First-principles data

Crystal, Symmetry, System, Method, Remark, Result
epsilon1-Cu₃Ge, Pmmn, T/K = 300, r2SCAN meta-GGA, "metallic, and in good metals electrons carry most of the heat; the lattice part leaves out scattering by electrons, so may be too high", electronic thermal conductivity at 300 K from the Wiedemann–Franz law (PBEsol) 99 W/m-K; phonon thermal conductivity along the a axis 3.8 W/m-K; lattice thermal conductivity along [010] 2.5 W/m-K; lattice part of the thermal conductivity along c 2.5 W/m-K
Zn2Si2As3P, C2, -, r2SCAN meta-GGA, signs depend on the cell's orientation, piezoelectric matrix element d34 (strain-charge form) 0.9 pC/N; piezoelectric matrix element d36 (strain-charge form) 0.3 pC/N
NiRhAs, P4/nmm, positive charge carriers (holes), r2SCAN with spin–orbit coupling, "The undoped crystal's own electrons and holes change the coefficient by 10 μV/K or more up to 10²¹ per cm³ at 300 K, up to 10²¹ at 600 K and up to 10²¹ at 900 K, and the second set's often at heavier doping and lower temperature too. Those values, of which some even have their sign reversed, hang on the overlap, and on giving electrons and holes the same relaxation time. r2SCAN can close a real gap. HSE06 gives these bands no gap", thermoelectric power (TEP) at 900 K with doping of 1e+18 per cubic centimetre -15 μV/K; thermoelectric power (TEP) at 900 K with doping of 1e+19 per cubic centimetre -15 μV/K; thermoelectric power (TEP) at 900 K with doping of 1e+20 per cubic centimetre -15 μV/K; thermoelectric power (TEP) at 900 K with doping of 1e+21 per cubic centimetre -15 μV/K
YSbSe₃, P2₁/m, positive charge carriers (holes), HSE06 with spin–orbit coupling, -, (S²σ/τ)_max at T = 300 K 4.3 ×10¹⁰ W/(m K² s); (S²σ/τ)_max at T = 600 K 10 ×10¹⁰ W/(m K² s); (S²σ/τ)_max at T = 900 K 17 ×10¹⁰ W/(m K² s)